Formula & Symmetry & System & Theory & Surface energy γ [J m⁻²] \\
\hline
Mo$_2$W$_2$Ta(010) surface & Fmm2, orthorhombic & 9.1 Å thick film & DFT-PBE & 2.90 \\